First-principles data

* aqueous [LaF4(OH)]²⁻, trigonal bipyramidal, singlet: ωB97M-V/SMD//B3LYP-D4 with no outer waters minimum lanthanum–fluorine Wiberg bond index 0.44, largest La–F Wiberg bond order 0.47, bond order between lanthanum and coordinated OH⁻ from Wiberg analysis 0.53